Computed values

Calculations on Mg_2 cluster adsorbed on Ti(0001) (energetically best arrangement flat on the substrate) with DFT (PBEsol) (remark: the program warned about an electronic state; the slab's magnetism may be an artefact) yield a shortest intracluster Mg–Mg distance of 3.58 Å, a shortest interatomic distance to Ti in the surface of 2.65 Å, a total Hirshfeld spin moment of the cluster of 0.0 Bohr magnetons and a cluster–substrate binding energy excluding the relaxation of the detached cluster (positive = bound) of 4.12 eV.